vdW-DF-cx gives SiTeS (P2₁/c, no. 14) a ρ of 3.68 g/cm3 and an E_hull (compound itself excluded from the hull) of 38 meV atom⁻¹.